r²SCAN+rVV10 predicts that the reaction Zn-O + H2O → Zn-OH + H-O of one molecule with one Zn-O bond in amorphous-phase InGaZnO4 (at one 2.05 Å bond picked for a low transition state, with the attacked Zn bonded to 4 O, and the leaving O to 2 Ga and 2 Zn at angles of 99°, 113° and 126° to the bond, with the molecule beside it, before it reacts) (remark: a learned potential made the glass; other bonds change too) has a Bader atomic charge Q of the attacked zinc centre of 1.36 e, a q_Bader(leaving O) of -1.29 e, a net Bader charge on the reacting molecule's O of -1.34 e and a Bader charge q(H) of the transferred atom of 0.66 e.
r²SCAN+rVV10 gives the reaction Zn-O + H2O → Zn-OH + H-O of one molecule with one Zn-O bond in amorphous Zn2SiO4 (at one 1.88 Å bond picked for a low transition state, with the attacked Zn bonded to 5 O, and the leaving O to 1 Si and 1 Zn at an angle of 145° to the bond, before the molecule comes) (remark: a learned potential made the glass) a Bader atomic charge Q of the attacked zinc centre of 1.37 e and a q_Bader(leaving O) of -1.51 e.